First-principles data

Crystal; Symmetry; Case; Method; Result
TaPtSe4; P-3m1; 1 + 1 superlattice; r2SCAN+D3(BJ); bulk modulus 42 GPa
tetragonal LaCdSi; I4_1md, #109; -; r²SCAN; formation energy -0.56 eV per atom